Calculated properties

Q: What does rev-vdW-DF2 give for the reaction CH2CHCH2* → CH2CCH2* + H* on Mo(321) (remark: this method missed its lab check)?
A: The ETS − EIS, with the adsorbed reactant as initial state is 0.88 eV.

Q: What does rev-vdW-DF2 give for the surface reaction Ir(CH2CHCH)(CO)3(a) → Ir(CO)3(a) + CH2CHCH(a) over Si-terminated IrSi(011) (axes b < a < c) (remark: this method missed its lab check; a lower path, on which other bonds change too, may exist)?
A: The ETS − EIS, with the adsorbed reactant as initial state is 0.75 eV.

Q: What does RPBE//rev-vdW-DF2 give for hydrogen transfer from adsorbed CH3C(CH2)CH3 to the Si-terminated (10-11) surface of hexagonal MoSi2 to form adsorbed CH3C(CH)CH3?
A: The ETS − EIS, with the adsorbed reactant as initial state is 0.98 eV and the apparent activation barrier, referenced to the gas-phase reactant is 0.58 eV.

Task: estimate the rev-vdW-DF2 result for the reaction RhCp(CO)2* → Rh(CO)2* + (Cp)* on Rh(111) precovered with 1.9 (Cp) per nm² (1.57 nm² of surface per periodic cell) (remark: this method missed its lab check on clean surfaces' barriers; DFT didn't follow the whole path).
Answer: ETS − EIS, with the adsorbed reactant as initial state 0.90 eV and apparent activation barrier, referenced to the gas-phase reactant -2.26 eV

Task: estimate the optB88-vdW//rev-vdW-DF2 result for cyclo[C(C(CH3)2)CHCHC(CH3)CHCH]* → cyclo[C(C(CH2)(CH3))CHCHC(CH3)CHCH]* + H* on Ru(10-11) (remark: the same calculation in rev-vdW-DF2 missed its lab check).
Answer: ETS − EIS, with the adsorbed reactant as initial state 0.37 eV

Q: What does RPBE//rev-vdW-DF2 give for the elementary step C2H5* + * → CH3CH* + H* on Mo3Si(110) with Si termination?
A: The ETS − EIS, with the adsorbed reactant as initial state is 1.03 eV.

Q: What does optB88-vdW//rev-vdW-DF2 give for the reaction Ti(CH3NCH2)(N(CH3)2)* → Ti(N(CH3)2)* + CH3NCH2* on Si/Ti-terminated C54-TiSi2(131) (axes a < b < c) (remark: the same calculation in rev-vdW-DF2 missed its lab check; the barrier may be too low, as DFT didn't follow the whole path)?
A: The ETS − EIS, with the adsorbed reactant as initial state is 1.65 eV.

Q: What does RPBE//rev-vdW-DF2 give for the reaction Ti(NH3)CpCl2* → Ti(HCl)(NH2)CpCl* on N/Ti-terminated TiN(100) (remark: only an estimate, as no saddle converged)?
A: The ETS − EIS, with the adsorbed reactant as initial state is 2.52 eV.

Task: estimate the r²SCAN+rVV10//rev-vdW-DF2 result for the F-transfer step from adsorbed SiF4 to the Ir(211) surface, SiF4* → SiF3* + F* (remark: the same calculation in rev-vdW-DF2 missed its lab check).
Answer: ETS − EIS, with the adsorbed reactant as initial state 0.66 eV and apparent activation barrier, referenced to the gas-phase reactant 0.28 eV

Q: What does optB88-vdW//rev-vdW-DF2 give for the reaction CH3C(CH2)O* → CH3CO* + CH2* on Cu(111) (remark: the same calculation in rev-vdW-DF2 missed its lab check)?
A: The ETS − EIS, with the adsorbed reactant as initial state is 1.65 eV.

Task: estimate the RPBE//rev-vdW-DF2 result for the reaction SiH2Cl* → SiHCl* + H* on Ni(111).
Answer: ETS − EIS, with the adsorbed reactant as initial state 0.26 eV

Task: estimate the RPBE//rev-vdW-DF2 result for AlH2(N(CH3)3)(ads) → AlH2(ads) + N(CH3)3(ads) on RhAl(110) (Al/Rh-terminated).
Answer: ETS − EIS, with the adsorbed reactant as initial state 0.67 eV

Task: estimate the optB88-vdW//rev-vdW-DF2 result for the reaction chd* → cyclo[CH2CHCHCHCHCH]* + H* on Al-terminated Al3Ti(110) (chd: 1,3-cyclohexadiene) (remark: the same calculation in rev-vdW-DF2 missed its lab check).
Answer: ETS − EIS, with the adsorbed reactant as initial state 0.96 eV and apparent activation barrier, referenced to the gas-phase reactant 0.13 eV

Q: What does optB88-vdW//rev-vdW-DF2 give for transfer of one Cl atom from adsorbed cyclo[CH(SiCl3)CHCHCHCH] to the surface, giving cyclo[CH(SiCl2)CHCHCHCH]*, on the silicon-terminated (111) facet of CoSi2 (remark: the same calculation in rev-vdW-DF2 missed its lab check)?
A: The ETS − EIS, with the adsorbed reactant as initial state is 1.25 eV and the apparent activation barrier, referenced to the gas-phase reactant is 0.39 eV.

Q: What does r²SCAN+rVV10//rev-vdW-DF2 give for dissociation of adsorbed Al(C2H5)Br2 into adsorbed Al(C2H5)Br and an adsorbed Br atom on Al-terminated γ-TiAl(110) (remark: the same calculation in rev-vdW-DF2 missed its lab check; the slab's lower magnetic state isn't used)?
A: The ETS − EIS, with the adsorbed reactant as initial state is 0.12 eV and the apparent activation barrier, referenced to the gas-phase reactant is -1.88 eV.

Q: What does optB88-vdW//rev-vdW-DF2 give for the reaction AlBrCl3* → AlCl3* + Br* on Al-terminated Al3Ta(110) (remark: the same calculation in rev-vdW-DF2 missed its lab check)?
A: The ETS − EIS, with the adsorbed reactant as initial state is 0.01 eV.